Simulation summary

When MgAg2GeSe4 (I-4) is calculated with optB86b-vdW, the hole mass (harmonic mean over directions) is 0.206 m_e.
We ran DD-r²SCANH on Zr substituting for Al (ZrAl) (site 1 of 2) in strontium aluminum oxide (SrAl4O7) (C2/c) (sublattice concentration 1/8) and found that its theoretical widest gap near the Fermi level is 4.995 eV, its theoretical gap between filled and empty levels is 2.998 eV and its net spin moment of the cell is 1 μB. In experiments on SrAl4O7 (C2/c), the optical gap is 5.11 eV (powder, doped with 15% Dy3+, combustion synthesis, UV absorption).
When a (010) slab of lithium barium zirconium sulfide (Li2Ba2ZrS5) (C2/m) (slab thickness = 8.0 Å) is calculated with r²SCAN+rVV10, the theoretical band gap is 2.29 eV.
When neutral Ir on the Cu site (IrCu) in IrNiCu2Al4 intermetallic (Cmm2) (32-atom supercell, referenced to the pure elements) is calculated with r²SCAN+rVV10, the defect formation energy is -1.42 eV.
When Ru substituting for Y (RuY) in 2H-YCuO2 (P63/mmc) (sublattice concentration 1/8) is calculated with GGA-PBEsol, the net spin moment of the cell is 1 μB and the largest spin moment on one atom is 0.670 μB.
We ran GGA-PBEsol on a neutral O self-interstitial (O_i) in barium iron tantalum oxide (Ba2FeTaO6) (P4/mmm) (30-atom supercell, referenced to the pure elements) (remark: not the ground state) and found that its defect formation energy is 1.57 eV.
We ran r²SCAN on BaMg6Ag3Au intermetallic (P-6m2) and found that its density of states within about 0.4 eV of the Fermi level is 0.505 states/eV per atom and its energy of mixing from BaMg6Ag4 and BaMg6Au4 in the P-6m2 structure is -15.31 meV/atom.
We ran MACE-MPA-0 (machine-learned potential) on a substitutional Pd impurity (PdNb) in body-centered cubic Nb (sublattice concentration 1/32) and found that its substitution energy is -0.86 eV.
When ZnCd5S2SeTe3 (Cm) is calculated with PET-OMat-S (machine-learned potential), the transverse speed of sound in a polycrystal is 1.746 km/s and the elastic Debye temperature is 186.5 K.
When magnesium cobalt nickel carbide (MgCoNi2C) (P4/mmm) is calculated with GGA-PBEsol, the density of states within about 0.4 eV of the Fermi level is 0.645 states/eV per atom.
When an ultrathin sheet of Ti2Sn2SSe7 (Cm) (2-layer-thick film) is calculated with r²SCAN-L, the density of states within about 0.2 eV of the Fermi level is 0.206 states/eV per atom.
When Ti4NbGa3 (I4/mcm) is calculated with SevenNet-l3i5 (machine-learned potential) (remark: without LO-TO splitting), the top optical phonon is 307 cm⁻¹.